First-principles data

Formula	Symmetry	System	Method	Remark	Result
cubic AgSnSb(110) surface	F-43m, No. 216	film thickness 4.8 Å	r²SCAN	doubtful	work function 4.53 eV
BaPtAl6	P4/mmm	neutral Al interstitial, 32-atom cell, from the pure elements	r²SCAN	-	defect formation energy 0.90 eV